According to PBEsol on HSE06 geometries, the model's 18 O atoms bonded to four Hf in the amorphous HfO2 in a stack of GaN(0001) with an overlayer of HfO2 (remark: atoms' shifts narrowly missed their lab check; one small model of the interface) has a mean initial-state O 1s binding-energy shift (relative to the mean line inside the amorphous HfO2) of 0.18 eV, a lowest initial-state O 1s binding-energy shift (relative to the mean line inside the amorphous HfO2) of -0.46 eV and a highest initial-state O 1s binding-energy shift (relative to the mean line inside the amorphous HfO2) of 0.65 eV.
According to r2SCAN meta-GGA, the 12 O atoms (those within 4 Å of the defect) at an O vacancy (charge 0; the missing O was bonded to 3 Ga; nearest metals Ga at 1.4 Å, Ga at 1.6 Å, Ga at 2.1 Å, Ga at 2.8 Å and Ga at 3.4 Å) in amorphous In-Ga-Zn oxide (In:Ga:Zn = 1:4:1) (remark: not checked against measurements; a learned potential made the glass) has a mean initial-state O 1s binding-energy shift (relative to the same atoms without the defect) of 0.02 eV.
According to r2SCAN meta-GGA, the 12 O atoms (those within 4 Å of the defect) at an O vacancy (charge +2; the missing O was bonded to 1 Ga and 3 Zn; nearest metals Ga at 2.5 Å, Zn at 2.6 Å, Zn at 2.7 Å, Zn at 2.8 Å and Ga at 3.6 Å) in amorphous Ga-Zn oxide (Ga:Zn = 1:1) (remark: not checked against measurements; a learned potential made the glass; includes a lasting rearrangement of the glass; without the cell's charged background, about 0.2 eV higher per unit of positive charge) has a mean initial-state O 1s binding-energy shift (relative to the same atoms without the defect) of 0.29 eV.
According to r2SCAN meta-GGA, the 10 O atoms (those within 4 Å of the defect) at an O vacancy (charge +2; the missing O was bonded to 1 In, 2 Ga and 1 Zn; nearest metals In at 2.4 Å, Ga at 2.5 Å, Zn at 2.5 Å, Ga at 2.7 Å and Ga at 3.3 Å) in low-density a-InGaZnO4 model with ρ = 5.53 g·cm⁻³ (remark: not checked against measurements; a learned potential made the glass; without the cell's charged background, about 0.2 eV higher per unit of positive charge) has a mean initial-state O 1s binding-energy shift (relative to the same atoms without the defect) of 0.14 eV.
At the r2SCAN meta-GGA level, the 12 O atoms (those within 4 Å of the defect) at interstitial H (charge -1; as H on metal; nearest metals Ga at 1.6 Å, Zn at 1.8 Å, Ga at 2.9 Å, Ga at 3.2 Å and Zn at 3.2 Å) in amorphous Ga-Zn oxide (Ga:Zn = 2:1) (remark: not checked against measurements; a learned potential made the glass; usually not the lowest form at this charge; includes a lasting rearrangement of the glass; without the cell's charged background, about 0.2 eV higher per unit of positive charge) shows a mean initial-state O 1s binding-energy shift (relative to the same atoms without the defect) of -0.01 eV.
At the PBEsol on HSE06 geometries level, the model's 68 O atoms bonded to two Si in the amorphous SiO2 in a stack of SiO2 on Si0.5Ge0.5(001) biaxially strained to the Si lattice constant (remark: atoms' shifts narrowly missed their lab check; one small model of the interface; the alloy is an ordered stand-in) shows a mean initial-state O 1s binding-energy shift (relative to the mean line inside the amorphous SiO2) of 0.04 eV, a lowest initial-state O 1s binding-energy shift (relative to the mean line inside the amorphous SiO2) of -0.26 eV and a highest initial-state O 1s binding-energy shift (relative to the mean line inside the amorphous SiO2) of 0.36 eV.
At the r2SCAN meta-GGA level, the 14 O atoms (those within 4 Å of the defect) at an O vacancy (charge +2; the missing O was bonded to 1 In and 3 Zn; nearest metals Zn at 2.0 Å, Zn at 2.3 Å, In at 2.6 Å, Zn at 2.7 Å and Zn at 3.3 Å) in amorphous In-Zn oxide (In:Zn = 1:3) (remark: not checked against measurements; a learned potential made the glass; without the cell's charged background, about 0.2 eV higher per unit of positive charge) shows a mean initial-state O 1s binding-energy shift (relative to the same atoms without the defect) of 0.15 eV.
At the r2SCAN meta-GGA level, the 12 O atoms (those within 4 Å of the defect) at interstitial H (charge -1; as H on metal; nearest metals In at 1.9 Å, In at 2.0 Å, In at 2.8 Å, In at 2.8 Å and In at 3.3 Å) in am-In2O3 (remark: not checked against measurements; a learned potential made the glass; usually not the lowest form at this charge; without the cell's charged background, about 0.2 eV higher per unit of positive charge) shows a mean initial-state O 1s binding-energy shift (relative to the same atoms without the defect) of -0.07 eV.
At the r2SCAN meta-GGA level, the 13 non-hydroxyl O atoms (those within 4 Å of the defect) at interstitial H (charge -1; as a hydroxyl; nearest metals Zn at 2.3 Å, Zn at 2.4 Å, Ga at 2.5 Å, In at 2.7 Å and In at 3.0 Å) in amorphous mixed oxide of indium, gallium and zinc in the atomic proportions 1:2:1 (remark: not checked against measurements; a learned potential made the glass; metals trap two of the electrons, and in HSE06 such forms are almost never as stable as charge +1; without the cell's charged background, about 0.2 eV higher per unit of positive charge) shows a mean initial-state O 1s binding-energy shift (relative to the same atoms without the defect) of -0.06 eV.
According to PBEsol on HSE06 geometries, the model's 10 O atoms bonded to two In and one Hf in the amorphous HfO2 in a stack of HfO2/In-terminated InP(001) (remark: atoms' shifts narrowly missed their lab check; one small model of the interface) has a mean initial-state O 1s binding-energy shift (relative to the mean line inside the amorphous HfO2) of 0.34 eV, a lowest initial-state O 1s binding-energy shift (relative to the mean line inside the amorphous HfO2) of -0.04 eV and a highest initial-state O 1s binding-energy shift (relative to the mean line inside the amorphous HfO2) of 0.78 eV.
At the r2SCAN meta-GGA level, the 12 O atoms (those within 4 Å of the defect) at an O vacancy (charge 0; the missing O was bonded to 1 In, 1 Ga and 1 Zn; nearest metals Ga at 1.4 Å, Zn at 1.5 Å, In at 2.8 Å, Ga at 3.3 Å and Zn at 3.5 Å) in amorphous mixed oxide of indium, gallium and zinc in the atomic proportions 1:1:4 (remark: not checked against measurements; a learned potential made the glass) shows a mean initial-state O 1s binding-energy shift (relative to the same atoms without the defect) of -0.09 eV.
At the PBEsol on r²SCAN geometries level, the model's 22 O atoms bonded to two Hf and one Zr in the orthorhombic Hf0.5Zr0.5O2 in a stack of W(001)/o-Hf0.5Zr0.5O2/W(001) capacitor (remark: atoms' shifts narrowly missed their lab check; one small model of the interface; the shift's zero is unsure by a few tenths of an eV) shows a mean initial-state O 1s binding-energy shift (relative to the mean line 3 to 5.5 Å from the metal in the orthorhombic Hf0.5Zr0.5O2) of -0.32 eV, a lowest initial-state O 1s binding-energy shift (relative to the mean line 3 to 5.5 Å from the metal in the orthorhombic Hf0.5Zr0.5O2) of -0.54 eV and a highest initial-state O 1s binding-energy shift (relative to the mean line 3 to 5.5 Å from the metal in the orthorhombic Hf0.5Zr0.5O2) of -0.05 eV.
According to r2SCAN meta-GGA, the 11 O atoms (those within 4 Å of the defect) at an O vacancy (charge +2; the missing O was bonded to 2 In and 2 Zn; nearest metals Zn at 1.9 Å, In at 2.2 Å, In at 2.3 Å, Zn at 2.5 Å and In at 3.6 Å) in amorphous mixed oxide of indium, gallium and zinc in the atomic proportions 3:1:2 (remark: not checked against measurements; a learned potential made the glass; without the cell's charged background, about 0.2 eV higher per unit of positive charge) has a mean initial-state O 1s binding-energy shift (relative to the same atoms without the defect) of 0.28 eV.
At the r2SCAN meta-GGA level, the 10 non-hydroxyl O atoms (those within 4 Å of the defect) at interstitial H (charge -1; as a hydroxyl; nearest metals Ga at 2.3 Å, In at 2.5 Å, In at 2.5 Å, In at 2.8 Å and Ga at 2.9 Å) in amorphous mixed oxide of indium, gallium and zinc in the atomic proportions 3:1:1 (remark: not checked against measurements; a learned potential made the glass; it may ionize in a larger cell; metals trap two of the electrons, and in HSE06 such forms are almost never as stable as charge +1; includes a lasting rearrangement of the glass; without the cell's charged background, about 0.2 eV higher per unit of positive charge) shows a mean initial-state O 1s binding-energy shift (relative to the same atoms without the defect) of -0.18 eV.
According to r2SCAN meta-GGA, the 96 O atoms in amorphous mixed oxide of indium, gallium and zinc in the atomic proportions 4:2:3 (no defects, quench #2) (remark: not checked against measurements; a learned potential made the glass) has a mean initial-state O 1s binding-energy shift (of the 6 bonded to 4 In, relative to the mean of all) of -0.03 eV, a mean initial-state O 1s binding-energy shift (of the 6 bonded to 1 In and 2 Ga, relative to the mean of all) of 0.29 eV, a mean initial-state O 1s binding-energy shift (of the 3 bonded to 1 In, 2 Ga and 1 Zn, relative to the mean of all) of 0.36 eV, a mean initial-state O 1s binding-energy shift (of the 9 bonded to 1 In, 1 Ga and 1 Zn, relative to the mean of all) of -0.17 eV and a mean initial-state O 1s binding-energy shift (of the 5 bonded to 1 In, 1 Ga and 2 Zn, relative to the mean of all) of 0.15 eV.
At the PBEsol on HSE06 geometries level, the model's 5 O atoms bonded to two Hf and one Si in the amorphous HfO2 in a stack of Si(001) channel with Al-doped HfO2/SiO2 as gate dielectric (remark: atoms' shifts narrowly missed their lab check; one small model of the interface; includes this model's interface dipole) shows a mean initial-state O 1s binding-energy shift (relative to the mean line inside the amorphous SiO2 on the channel's upper face) of 0.75 eV, a lowest initial-state O 1s binding-energy shift (relative to the mean line inside the amorphous SiO2 on the channel's upper face) of 0.54 eV and a highest initial-state O 1s binding-energy shift (relative to the mean line inside the amorphous SiO2 on the channel's upper face) of 0.96 eV.
At the r2SCAN meta-GGA level, the 14 non-hydroxyl O atoms (those within 4 Å of the defect) at interstitial H (charge +1; as a hydroxyl; nearest metals Zn at 2.2 Å, In at 2.5 Å, In at 2.6 Å, In at 2.7 Å and In at 2.9 Å) in amorphous mixed oxide of indium, gallium and zinc in the atomic proportions 10:1:1 (remark: not checked against measurements; a learned potential made the glass; without the cell's charged background, about 0.2 eV higher per unit of positive charge) shows a mean initial-state O 1s binding-energy shift (relative to the same atoms without the defect) of 0.08 eV.
According to r2SCAN meta-GGA, the 13 non-hydroxyl O atoms (those within 4 Å of the defect) at interstitial H (charge +1; as a hydroxyl; nearest metals In at 2.4 Å, Ga at 2.6 Å, In at 2.7 Å, In at 2.9 Å and Ga at 3.2 Å) in amorphous indium-gallium oxide (3:1 In:Ga) (remark: not checked against measurements; a learned potential made the glass; without the cell's charged background, about 0.2 eV higher per unit of positive charge) has a mean initial-state O 1s binding-energy shift (relative to the same atoms without the defect) of 0.13 eV.
According to r2SCAN meta-GGA, the 11 non-hydroxyl O atoms (those within 4 Å of the defect) at interstitial H (charge -1; as a hydroxyl; nearest metals In at 2.5 Å, Zn at 2.5 Å, In at 2.9 Å, Zn at 3.0 Å and In at 3.2 Å) in amorphous mixed oxide of indium, gallium and zinc in the atomic proportions 2:2:1 (remark: not checked against measurements; a learned potential made the glass; metals trap two of the electrons, and in HSE06 such forms are almost never as stable as charge +1; includes a lasting rearrangement of the glass; without the cell's charged background, about 0.2 eV higher per unit of positive charge) has a mean initial-state O 1s binding-energy shift (relative to the same atoms without the defect) of -0.17 eV.
According to PBEsol on HSE06 geometries, the model's 3 O atoms bonded to two In and one Ga in the amorphous In3GaZn2O8 in a stack of amorphous Al2O3 on amorphous In3GaZn2O8 (remark: atoms' shifts narrowly missed their lab check; one small model of the interface) has a mean initial-state O 1s binding-energy shift (relative to the mean line inside the amorphous In3GaZn2O8) of -0.31 eV, a lowest initial-state O 1s binding-energy shift (relative to the mean line inside the amorphous In3GaZn2O8) of -0.58 eV and a highest initial-state O 1s binding-energy shift (relative to the mean line inside the amorphous In3GaZn2O8) of 0.06 eV.
At the PBEsol on HSE06 geometries level, the model's 6 O atoms bonded to three La in the amorphous La2O3 in a stack of amorphous La2O3 on an amorphous SiO2 substrate (remark: atoms' shifts narrowly missed their lab check; one small model of the interface) shows a mean initial-state O 1s binding-energy shift (relative to the mean line inside the amorphous La2O3) of -0.13 eV, a lowest initial-state O 1s binding-energy shift (relative to the mean line inside the amorphous La2O3) of -0.40 eV and a highest initial-state O 1s binding-energy shift (relative to the mean line inside the amorphous La2O3) of 0.01 eV.
At the r2SCAN meta-GGA level, the 11 O atoms (those within 4 Å of the defect) at interstitial H (charge -1; as H on metal; nearest metals Ga at 1.6 Å, In at 1.9 Å, Ga at 2.7 Å, In at 2.9 Å and Ga at 3.0 Å) in amorphous In-Ga oxide (In:Ga = 1:1) (remark: not checked against measurements; a learned potential made the glass; usually not the lowest form at this charge; without the cell's charged background, about 0.2 eV higher per unit of positive charge) shows a mean initial-state O 1s binding-energy shift (relative to the same atoms without the defect) of -0.09 eV.
At the PBEsol on HSE06 geometries level, the model's 42 O atoms bonded to four In in the amorphous In2O3 in a stack of amorphous HfO2 on an amorphous In2O3 substrate (remark: atoms' shifts narrowly missed their lab check; one small model of the interface) shows a mean initial-state O 1s binding-energy shift (relative to the mean line inside the amorphous In2O3) of 0.05 eV, a lowest initial-state O 1s binding-energy shift (relative to the mean line inside the amorphous In2O3) of -0.56 eV and a highest initial-state O 1s binding-energy shift (relative to the mean line inside the amorphous In2O3) of 0.55 eV.
At the r2SCAN meta-GGA level, the 11 O atoms (those within 4 Å of the defect) at an O vacancy (charge 0; the missing O was bonded to 4 Ga; nearest metals Ga at 1.8 Å, Ga at 2.1 Å, Ga at 2.3 Å, Ga at 2.3 Å and Ga at 3.2 Å) in amorphous In-Ga oxide (In:Ga = 1:2) (remark: not checked against measurements; a learned potential made the glass) shows a mean initial-state O 1s binding-energy shift (relative to the same atoms without the defect) of 0.11 eV.
At the PBEsol on HSE06 geometries level, the model's 5 O atoms bonded to three Zn and one Hf in the amorphous InGaZn4O7 in a stack of amorphous HfO2 on an amorphous InGaZn4O7 substrate (remark: atoms' shifts narrowly missed their lab check; one small model of the interface) shows a mean initial-state O 1s binding-energy shift (relative to the mean line inside the amorphous InGaZn4O7) of -0.24 eV, a lowest initial-state O 1s binding-energy shift (relative to the mean line inside the amorphous InGaZn4O7) of -0.66 eV and a highest initial-state O 1s binding-energy shift (relative to the mean line inside the amorphous InGaZn4O7) of 0.05 eV.
According to r2SCAN meta-GGA, the 108 O atoms in am-Ga2O3 (no defects, quench #1) (remark: not checked against measurements; a learned potential made the glass) has a mean initial-state O 1s binding-energy shift (of the 98 bonded to 3 Ga, relative to the mean of all) of 0.00 eV and a mean initial-state O 1s binding-energy shift (of the 9 bonded to 4 Ga, relative to the mean of all) of 0.06 eV.
At the r2SCAN meta-GGA level, the 96 O atoms in amorphous mixed oxide of indium, gallium and zinc in the atomic proportions 5:1:3 (no defects, quench #3) (remark: not checked against measurements; a learned potential made the glass) shows a mean initial-state O 1s binding-energy shift (of the 3 bonded to 1 Ga and 2 Zn, relative to the mean of all) of -0.21 eV, a mean initial-state O 1s binding-energy shift (of the 7 bonded to 2 In and 1 Ga, relative to the mean of all) of -0.10 eV, a mean initial-state O 1s binding-energy shift (of the 9 bonded to 2 In, 1 Ga and 1 Zn, relative to the mean of all) of 0.13 eV, a mean initial-state O 1s binding-energy shift (of the 4 bonded to 2 In and 1 Zn, relative to the mean of all) of -0.20 eV, a mean initial-state O 1s binding-energy shift (of the 14 bonded to 2 In and 2 Zn, relative to the mean of all) of 0.08 eV and a mean initial-state O 1s binding-energy shift (of the 9 bonded to 3 In, relative to the mean of all) of -0.37 eV.
According to r2SCAN meta-GGA, the 10 O atoms (those within 4 Å of the defect) at interstitial H (charge -1; as H on metal; nearest metals Zn at 1.7 Å, Zn at 1.7 Å, In at 2.5 Å, Ga at 3.0 Å and Zn at 3.2 Å) in amorphous mixed oxide of indium, gallium and zinc in the atomic proportions 2:1:1 (remark: not checked against measurements; a learned potential made the glass; usually not the lowest form at this charge; without the cell's charged background, about 0.2 eV higher per unit of positive charge) has a mean initial-state O 1s binding-energy shift (relative to the same atoms without the defect) of -0.18 eV.
According to r2SCAN meta-GGA, the 18 non-hydroxyl O atoms (those within 4 Å of the defect) at an O vacancy holding two H (charge +2; as one H on metal and a hydroxyl; the missing O was bonded to 1 In and 3 Zn; nearest metals Zn at 1.8 Å, In at 2.0 Å, Zn at 2.4 Å, Zn at 2.4 Å and In at 3.6 Å) in amorphous mixed oxide of indium, gallium and zinc in the atomic proportions 5:1:6 (remark: not checked against measurements; a learned potential made the glass; includes a lasting rearrangement of the glass; without the cell's charged background, about 0.2 eV higher per unit of positive charge) has a mean initial-state O 1s binding-energy shift (relative to the same atoms without the defect) of 0.11 eV.
According to r2SCAN meta-GGA, the 13 non-hydroxyl O atoms (those within 4 Å of the defect) at interstitial H (charge +1; as a hydroxyl; nearest metals Ga at 2.4 Å, In at 2.6 Å, In at 2.6 Å, Zn at 2.7 Å and Zn at 2.9 Å) in amorphous In-Ga-Zn oxide (In:Ga:Zn = 1:3:6) (remark: not checked against measurements; a learned potential made the glass; without the cell's charged background, about 0.2 eV higher per unit of positive charge) has a mean initial-state O 1s binding-energy shift (relative to the same atoms without the defect) of 0.18 eV.
According to r2SCAN meta-GGA, the 11 O atoms (those within 4 Å of the defect) at interstitial H (charge -1; as H on metal; nearest metals Zn at 1.6 Å, In at 2.1 Å, In at 3.1 Å, In at 3.6 Å and Zn at 3.6 Å) in amorphous In-Zn oxide (In:Zn = 2:1) (remark: not checked against measurements; a learned potential made the glass; usually not the lowest form at this charge; without the cell's charged background, about 0.2 eV higher per unit of positive charge) has a mean initial-state O 1s binding-energy shift (relative to the same atoms without the defect) of -0.13 eV.
According to r2SCAN meta-GGA, the 11 O atoms (those within 4 Å of the defect) at an O vacancy (charge 0; the missing O was bonded to 2 In and 2 Zn; nearest metals Zn at 1.6 Å, In at 2.0 Å, Zn at 2.1 Å, In at 2.3 Å and Zn at 3.4 Å) in amorphous indium-zinc oxide (1:1 In:Zn) (remark: not checked against measurements; a learned potential made the glass; it may ionize in a larger cell) has a mean initial-state O 1s binding-energy shift (relative to the same atoms without the defect) of 0.10 eV.